First-principles data

monoclinic RbVO(P₂O₇) (P2₁/c, no. 14) by r²SCAN → theoretical direct band gap 2.20 eV